Computed values

| formula | case | method | remark | ligand O–Ni Wiberg bond order | lowest Wiberg index between nickel and an aqua ligand | Ni–H₂O Wiberg bond order (highest value) |
|---|---|---|---|---|---|---|
| aqueous [Ni(HO2)(H2O)5]²⁺ | octahedral, quartet, ligand bound by 1 O, protonated at O; ligand, in any protonation state: peroxide | ωB97M-V/SMD//B3LYP-D4 with no outer waters | a ligand is largely a radical, so the oxidation state is only formal | 0.18 | 0.15 | 0.18 |